[r²SCAN] alpha-quartz GeO2 (P3121), P on Ge's site next to a vacancy of O, charge -1, C1 symmetry, atom: the defect's P, with 4 O as neighbours: on-site force constant (stiffest axis, with all other atoms held) = 81.5 eV/Å², on-site force constant (middle axis, with all other atoms held) = 54.5 eV/Å², on-site force constant (softest axis, with all other atoms held) = 46.4 eV/Å²
[r²SCAN] GaN, P_N–As_N pair, charge 0, C1 symmetry, atom: the defect's P, with 4 Ga as neighbours: on-site force constant (stiffest axis, with all other atoms held) = 23.5 eV/Å², on-site force constant (middle axis, with all other atoms held) = 22.2 eV/Å², on-site force constant (softest axis, with all other atoms held) = 20.8 eV/Å²
[r²SCAN] HfZrO4 (Pc), Si on Hf's site next to Ta on Hf's site, polar orthorhombic phase, Hf and Zr in alternate (001) planes, charge +1, C1 symmetry, atom: the defect's Si, with 4 O as neighbours: on-site force constant (stiffest axis, with all other atoms held) = 41.0 eV/Å², on-site force constant (middle axis, with all other atoms held) = 37.6 eV/Å², on-site force constant (softest axis, with all other atoms held) = 27.2 eV/Å²
[r²SCAN] C (Fd-3m), Mg on C's site next to O on C's site, charge 0, C1 but nearly Cs symmetry, atom: the defect's O, with 2 C and 1 Mg as neighbours (remark: the ground state's spin is unsure; a nearby empty level may soften the modes too much): on-site force constant (stiffest axis, with all other atoms held) = 49.0 eV/Å², on-site force constant (middle axis, with all other atoms held) = 37.5 eV/Å², on-site force constant (softest axis, with all other atoms held) = 18.8 eV/Å²